DFT-HSE06 predicts that Al2NP (P3m1) has a theoretical smallest direct gap of 0.657 eV.